DFT results

formula & symmetry & method & remark & result \\
\hline
InP(100) (F-43m) with a RbH(100) (Fm-3m) overlayer & - & r2SCAN+rVV10 & - & closest atomic contact across the interface 1.43 angstrom; interface dipole -4.26 eV \\
Pd(110)/ML WSi$_2$N$_4$ junction & - & r2SCAN+rVV10 with HSE06 band edges & this method failed a lab check: a barrier's change between two contacts, against spectra & Schottky barrier to the conduction band 1.04 eV; Schottky barrier to the valence band 1.65 eV \\
CuGaSe$_2$(110) (I-42d) with a NaLuS$_2$(10-14) (R-3m) overlayer, coincidence cell 3 & - & r2SCAN+rVV10 & - & ideal work of separation 0.618 J/m²; closest atomic contact across the interface 2.31 angstrom; interface dipole -1.40 eV \\
β-Al0.75In0.5Ga0.75O3/β-Al1.25In0.5Ga0.25O3 on β-Ga2O3(010) & - & a dielectric-dependent hybrid with spin–orbit coupling & this method failed a lab check: barrier for holes & valence-band offset (first layer minus the second layer) 0.182 eV \\
Rh(111) coating on SiO$_2$(001) (α-cristobalite structure) & - & r2SCAN+rVV10 & - & metal–substrate distance 1.74 angstrom \\
Pm-3n W(111) on Fm-3m ZrO2(111) & - & r2SCAN+rVV10 & - & closest atomic contact across the interface 2.00 angstrom; interface dipole 0.0724 eV \\
MoB(001) (I4$_1$/amd) with a WN(10-10) (P-6m2) overlayer & - & r2SCAN+rVV10 & - & ideal work of separation 1.68 J/m²; closest atomic contact across the interface 1.53 angstrom; work function of the film minus that of the substrate 0.363 eV \\
InP(110) (F-43m) contacted by BaAg$_2$(011) (Imma) & - & r2SCAN+rVV10 with HSE06 band edges & this method failed a lab check: a barrier's change between two metals on one substrate & Schottky barrier to the conduction band 0.522 eV; Schottky barrier to the valence band 0.860 eV \\
R-3c Cr2O3(0001) on F-43m InP(111)A, fit 2 & - & r2SCAN+rVV10 & - & ideal work of separation 1.47 J/m²; closest atomic contact across the interface 2.29 angstrom; interface dipole -1.18 eV \\
GaSb(110) (F-43m) with a NbN(10-10) (P-6m2) overlayer & - & r2SCAN+rVV10 & this method failed a lab check: work of separation & ideal work of separation 0.828 J/m² \\
TiMg$_4$N$_4$ & P-1, #2 & DFT-r2SCAN & - & K$_0$ 132 GPa \\
P63/mmc InSe(0001) on R3m MoS2(0001) & - & r2SCAN+rVV10 with HSE06 band edges & - & valence-band offset (film minus the substrate) 0.0184 eV; conduction-band offset (film minus the substrate) -0.271 eV \\